{"compound": "Na3AsSe4", "space_group": "P-421c", "system": "+0.75% biaxial strain in the (001) plane", "method": "PBEsol", "volume per atom [Å3/atom]": 24.4}
{"compound": "Cs2Au2Br3Cl3", "space_group": "Fmm2", "method": "PBE+D3(BJ)", "volume per atom [Å3/atom]": 32.3}